Q: What does PBEsol give for wurtzite ZnS doped with 41.7% Ca on the cation sites (fully relaxed, single Zn<sub>28</sub>Ca<sub>20</sub>S<sub>48</sub> SQS) (remark: not checked against measurements)?
A: The static permittivity perpendicular to c (at fixed strain) is 9.81, the static permittivity along c (at fixed strain) is 12.07, the optical permittivity perpendicular to c is 5.19 and the optical permittivity along c is 5.39.

Q: What does LDA give for wz-GaN:Be,Hf with 4.17% Be and 4.17% Hf as percentages of all cation sites (fully relaxed, single Ga<sub>44</sub>Be<sub>2</sub>Hf<sub>2</sub>N<sub>48</sub> SQS) (remark: not checked against measurements)?
A: The static permittivity perpendicular to c (at fixed strain) is 9.97 and the static permittivity along c (at fixed strain) is 11.13.